DFT results

(2×2)-O_fcc/Ir(111) at θ_O = 0.25, Si atom (bonded to 2 H, and to O and Ir of the surface) of intact adsorbed SiH2, coverage 0.98 per nm² | PBEsol ΔSCF on r2SCAN+rVV10 geometries (remark: its lab check passed, but had no case like this; at best metastable, as a reacted form is lower; a bond of the surface opens) | EB(Si 2p3/2) (EF = 0, calibrated to one experimental line) 99.52 eV
Si(111) surface with each outermost Si atom capped by one F atom | HSE06 ΔSCF on r2SCAN+rVV10 geometries (remark: an idealized termination) | vacuum-referenced Si 2p3/2 XPS binding energy of the interior component at a depth of roughly 5 Å (calibrated to a single measured peak) 106.18 eV
clean (010) face of orthorhombic NiSi (Pnma, shortest axis b), surface Si atom (bonded to 4 Ni and Si, and to Se of the adsorbate; 0.1 Å above the adsorbate-free surface's top heavy atom) beside reacted H2Se (split into Se (on Ni and Si) and 2 × H (on Si)), coverage 0.89 per nm² | r2SCAN ΔSCF on r2SCAN+rVV10 geometries (remark: its lab check passed, but had no case like this; the thin slab distorts; the surface is metastable, as it has a lower form; other products may be lower) | EB(Si 2p3/2) (EF = 0, calibrated to one experimental line) 99.58 eV | binding energy offset of the silicon 2p3/2 photoemission peak from the substrate's own peak 0.02 eV | initial-state part of BE(Si 2p3/2) − BE(substrate Si 2p3/2) 0.09 eV | final-state relaxation term in BE(Si 2p3/2) − BE(substrate Si 2p3/2) -0.07 eV
α-cristobalite SiO2(101) with 4.9 Q³ silanols/nm², Si atom (in C3H9OSi; bonded to O and 2 C, and to O of the surface) of the adsorbed product of the step O-SiMe3* + H2O2 → O-SiMe2(OMe)* + H2O (earlier: SiMe3(NMe2) binds at O-H and loses NMe2 as HNMe2), coverage 0.61 per nm² | PBEsol ΔSCF on r2SCAN+rVV10 geometries (remark: its lab check passed, but had no case like this; the product may have lower forms) | Si 2p3/2 binding energy (referenced to the vacuum level of the adsorbate-free surface, calibrated to one measured line) 107.22 eV | binding energy offset of the silicon 2p3/2 photoemission peak from the substrate's own peak -1.18 eV